Computed values

At the B3LYP-D4/C-PCM level, the second intermediate in the aqueous cleavage of the Ge-Ge bond of Ge(OH)3-GeH3 (a cluster model of germanium) by acid hydrolysis with H3O⁺ (3 further explicit waters, etchant at 1 mol/L, associative path; at this point: with the bond broken and a new group on the center) shows a Ge-Ge distance (bond to the leaving group) of 4.236 Å.
According to B3LYP-D4/C-PCM, the third transition state in the aqueous cleavage of the Ge-Ge bond of GeH(OH)2-GeH3 (a cluster model of germanium) by NH2O⁻ (3 further explicit waters, etchant at 1 mol/L, associative path; at this point: H transfer) has a Ge-Ge distance (bond to the leaving group) of 4.267 Å and a magnitude of the imaginary frequency of 1384 cm-1.
According to B3LYP-D4/C-PCM, the transition state in the aqueous oxidation of the Ge-Ge bond of GeH3-GeH3 (a cluster model of germanium) by peracetic acid (3 further explicit waters, etchant at 1 mol/L, one-step oxidation; at this point: 2 Ge-O bonds form, Ge-Ge breaks, O-O breaks and H transfer) has a Ge-Ge distance (bond to the leaving group) of 2.596 Å, a magnitude of the imaginary frequency of 547 cm-1, a Ge-O distance (forming bond) of 2.401 Å and an angle between the forming bond and the bond to the leaving group of 57 degrees.
According to B3LYP-D4/C-PCM, the transition state in the aqueous oxidation of the Ge-Ge bond of GeH(GeH3)(SiH3)-GeH3 (a cluster model of SiGe) by H2O2 (3 further explicit waters, etchant at 1 mol/L, one-step oxidation; at this point: 2 Ge-O bonds form, Ge-Ge breaks and O-O breaks) has a Ge-Ge distance (bond to the leaving group) of 2.546 Å, a magnitude of the imaginary frequency of 507 cm-1, a Ge-O distance (forming bond) of 2.416 Å and an angle between the forming bond and the bond to the leaving group of 55 degrees.
According to B3LYP-D4/C-PCM, the intermediate in the aqueous cleavage of the Ge-Ge bond of Ge(GeH3)3-GeH3 (a cluster model of germanium) by F⁻ with NH4⁺ (3 further explicit waters, etchant at 1 mol/L, its parts already together, direct path with no adduct; at this point: with the bond broken and a new group on the center) has a Ge-Ge distance (bond to the leaving group) of 3.724 Å, a Ge-F distance (new bond) of 1.925 Å and an angle between the new bond and the bond to the leaving group of 175 degrees.
At the B3LYP-D4/C-PCM level, the first transition state in the aqueous cleavage of the Ge-Ge bond of GeH(GeH3)2-GeH3 (a cluster model of germanium) by acid hydrolysis with H3O⁺ (3 further explicit waters, etchant at 1 mol/L, dissociative path; at this point: Ge-Ge breaks and H transfer) shows a Ge-Ge distance (bond to the leaving group) of 2.713 Å and a magnitude of the imaginary frequency of 1201 cm-1.